First-principles data

formula & system & theory & remark & result \\
\hline
gaseous MoO2(NH2) & name: amidodioxomolybdenum & binary-encounter-Bethe (BEB) theory on Hartree-Fock orbitals with an ωB97M-V threshold & not checked against measurements; Hartree-Fock's electronic state may differ from DFT's & peak total electron-impact ionization cross section 8.93 Å²; electron energy at the peak of the ionization cross section 91 eV \\
gaseous SiCl3(StBu) & name: (tert-butanethiolato)trichlorosilane & binary-encounter-Bethe (BEB) theory on Hartree-Fock orbitals with an ωB97M-V threshold & not checked against measurements & peak total electron-impact ionization cross section 24.8 Å²; electron energy at the peak of the ionization cross section 72 eV \\
gaseous V(NH2)4 & name: tetraamidovanadium & binary-encounter-Bethe (BEB) theory on Hartree-Fock orbitals with an ωB97M-V threshold & not checked against measurements; its ionization threshold is unsure; Hartree-Fock's electronic state may differ from DFT's & peak total electron-impact ionization cross section 14.3 Å²; electron energy at the peak of the ionization cross section 78 eV \\
gaseous Ru(Me-amd)(CO)2 & name: dicarbonyl(N,N'-dimethylacetamidinato)ruthenium & binary-encounter-Bethe (BEB) theory on Hartree-Fock orbitals with an ωB97M-V threshold & not checked against measurements; Hartree-Fock's electronic state may differ from DFT's & peak total electron-impact ionization cross section 24.2 Å²; electron energy at the peak of the ionization cross section 82 eV \\
gaseous SiH3(NEtMe) & name: (ethylmethylamino)silane & binary-encounter-Bethe (BEB) theory on Hartree-Fock orbitals with an ωB97M-V threshold & not checked against measurements & peak total electron-impact ionization cross section 14.4 Å²; electron energy at the peak of the ionization cross section 72 eV \\
gaseous HfCpBr & name: bromo(cyclopentadienyl)hafnium & binary-encounter-Bethe (BEB) theory on Hartree-Fock orbitals with an ωB97M-V threshold & not checked against measurements; Hartree-Fock's electronic state may differ from DFT's; a ground state's spin is unsure; spin-contaminated & peak total electron-impact ionization cross section 19.8 Å²; electron energy at the peak of the ionization cross section 66 eV \\
gaseous In(CH2Ph)Cl2 & name: (benzyl)dichloroindium & binary-encounter-Bethe (BEB) theory on Hartree-Fock orbitals with an ωB97M-V threshold & not checked against measurements & peak total electron-impact ionization cross section 24.1 Å²; electron energy at the peak of the ionization cross section 74 eV \\
gaseous Ni(O2CH)2 & name: bis(formato)nickel & binary-encounter-Bethe (BEB) theory on Hartree-Fock orbitals with an ωB97M-V threshold & not checked against measurements; Hartree-Fock's electronic state may differ from DFT's; a ground state's spin is unsure & peak total electron-impact ionization cross section 11.1 Å²; electron energy at the peak of the ionization cross section 106 eV \\
gaseous OCH3 & name: methoxy radical & binary-encounter-Bethe (BEB) theory on Hartree-Fock orbitals with an ωB97M-V threshold & - & peak total electron-impact ionization cross section 4.13 Å² \\
gaseous SnH(NMe2)2 & name: bis(dimethylamido)hydridotin & binary-encounter-Bethe (BEB) theory on Hartree-Fock orbitals with an ωB97M-V threshold & not checked against measurements; its ionization threshold is unsure & peak total electron-impact ionization cross section 19.9 Å²; electron energy at the peak of the ionization cross section 72 eV \\
gaseous RuO2Cl2 & name: dichlorodioxoruthenium & binary-encounter-Bethe (BEB) theory on Hartree-Fock orbitals with an ωB97M-V threshold & not checked against measurements; its ionization threshold is unsure; Hartree-Fock's electronic state may differ from DFT's & peak total electron-impact ionization cross section 12.2 Å²; electron energy at the peak of the ionization cross section 84 eV \\
gaseous MoS & name: molybdenum monosulfide & binary-encounter-Bethe (BEB) theory on Hartree-Fock orbitals with an ωB97M-V threshold & not checked against measurements; its ionization threshold is unsure; Hartree-Fock's electronic state may differ from DFT's & peak total electron-impact ionization cross section 9.75 Å²; electron energy at the peak of the ionization cross section 59 eV \\